DFT results

* Cd2Pt2SiGe (Pmc2_1): DFT (PBEsol) atomic volume 17.0 Å^3/atom
* Ta2NbWSi8 (P2/m), vanadium incorporated on the Ta sublattice (site 2 of 2), 1 in 8: hybrid DFT (HSE06) (remark: doubtful: it includes the strain energy of another functional's geometry) substitutional energy 0.22 eV